Calculated properties

Task: estimate the HSE06 ΔSCF on r2SCAN+rVV10 geometries result for a C atom (in C2F3O2; bonded to 2 O and C) of reacted CF3COOH (split into C2F3O2 (on Zr) and H (on O)) on hydroxylated m-ZrO2(-111) at a bridging OH coverage of 4.5 nm⁻² (areal coverage of 0.75 per square nanometer) (remark: its lab check passed, but had no case like this; other products may be lower; less sure, as electrons probably drifted into a level that the hole pulls down).
Answer: C 1s binding energy (referenced to the vacuum level of the adsorbate-free surface, calibrated to one measured line) 294.32 eV

Task: estimate the PBEsol ΔSCF on r2SCAN+rVV10 geometries result for a C atom (bonded to 3 H and Al, and to Al of the surface; one of 2 alike) of intact adsorbed AlMe2Cl on pristine (0001) facet of α-phase Al2O3 (areal coverage of 0.73 per square nanometer) (remark: its lab check passed, but had no case like this).
Answer: C 1s binding energy (referenced to the vacuum level of the adsorbate-free surface, calibrated to one measured line) 289.60 eV